First-principles data

[r²SCAN] Ac2O3 [P-3m1]: computed energy gap = 4.08 eV
[HSE06] potassium thallium lanthanum sulfide KTl₂LaS₃ [P2₁/m, No. 11]: computed energy gap = 2.19 eV